gaseous N2F4⁺, doublet, cation of: tetrafluorohydrazine by ωB97X-D3(BJ) → bond length r(N-F) 1.288 Å, interatomic distance d(N-N) 1.945 Å